Computed values

We ran HSE06 on barium zirconium oxide (Ba$_2$Zr$_6$O$_{13}$) (C2/m) and found that its calculated band gap is 0.00 eV.

When strontium scandium rhodium oxide (Sr$_2$ScRhO$_5$) (Cmc2$_1$) is calculated with r2SCAN, the field gradient Vzz (Sc) is 2.88 ×10²¹ V/m², the field gradient's asymmetry (Sc) is 0.75, the quadrupole coupling size (Sc) is 15.3 MHz, the highest NQR line (Sc) is 3.08 MHz, the field gradient Vzz (Rh) is -6.35 ×10²¹ V/m² and the field gradient's asymmetry (Rh) is 0.49.

We ran r2SCAN on Hf$_2$Co$_2$Ga intermetallic (P4/mbm) and found that its calculated band gap with spin-orbit coupling is 0.00 eV.

When YSmS$_2$Br$_2$ (Pmm2) is calculated with HSE06 (remark: 4f levels left out), the calculated band gap is 3.75 eV.

When cesium chromium uranium sulfide (CsCrUS$_4$) (P$\bar{1}$) is calculated with r²SCAN+rVV10, the electron effective mass is 4.30 m_e.

We ran r2SCAN on Pd$_3$Cu$_3$Al$_2$ intermetallic (Pmmm) and found that its states at the Fermi level per eV per atom of its element (Pd 4d) is 0.16, its states at the Fermi level per eV per atom of its element (Cu 3d) is 0.12 and its states at the Fermi level per eV per atom of its element (Al 3p) is 0.39.

When PdAg$_2$ intermetallic (C2/m) is calculated with r2SCAN, the resistivity times mean free path along worst axis is 12.5 ×10⁻¹⁶ Ω m².

We ran r2SCAN on cesium gadolinium fluoride (CsGd$_2$F$_7$) (Cmmm) and found that its magnetic moment is 0.00 μB/atom.

When platinum bismuth telluride (PtBi$_2$Te) (R$\bar{3}$m) is calculated with r²SCAN+rVV10, the mean Bader charge (Pt) is -0.92 e, the mean Bader charge (Bi) is 0.68 e and the mean Bader charge (Te) is -0.44 e.

We ran r2SCAN on HgSbF$_6$ (P4$_2$/mcm) and found that its calculated band gap is 0.39 eV.

We ran HSE06 on cesium thallium technetium bromide (CsTlTcBr$_6$) (C2) and found that its calculated band gap is 2.31 eV.

We ran r²SCAN+rVV10 on Sc$_2$OBr$_2$ (C2/m) and found that its nearest neighbours (Sc–O) is 2.05 Å and its nearest neighbours (Sc–Br) is 2.74 Å.